DFT results

HSE predicts that the Fe-vacancy pair (FeGa–VN) in wurtzite GaN (M_tot = 5 μ_B at q = +3, M_tot = 4 μ_B at q = +2, metastable state at q = +3) (remark: one charge would lose its carrier to a band) has an ε(3+/2+) − Ev of -0.09 eV and an Ec − ε(3+/2+) of 3.30 eV.

HISS gives the B-P pair (BSi–PSi) in quartz (SiO₂) (space group P3₂21) (M_tot = 1 μ_B at q = -1, M_tot = 0 μ_B at q = -2, metastable state at q = -2) (remark: one charge is never the lowest (negative U); the pair isn't bound at some charges; this method missed its lab check) an ε(−/2−) − Ev of 7.20 eV and an Ec − ε(−/2−) of 1.78 eV.

HSE predicts that Y on Al's site next to interstitial O in alpha-Al2O3 (space group R-3c) (in its lowest form at each charge) (remark: not checked against measurements) has an ε(2+/+) − Ev of 0.23 eV, a ∂(ε(+2/+1) − E_VBM)/∂P of -16 meV/GPa and a d(EC − ET)/dp, +2/+1 level of 67 meV/GPa.

DD-RSH-CAM predicts that a B dopant on a Se site (BSe) in ordered Mg₀.₁₂₅Zn₀.₈₇₅Se (space group F4̄3m) (ordered alloy, 16e site, 4 Zn neighbours at a mean 2.47 Å) has an ε(3+/0) − Ev of 1.27 eV, an Ec − ε(3+/0) of 1.94 eV, an ε(0/−) − Ev of 1.55 eV, an Ec − ε(0/−) of 1.65 eV, an ε(−/2−) − Ev of 2.48 eV and an Ec − ε(−/2−) of 0.72 eV.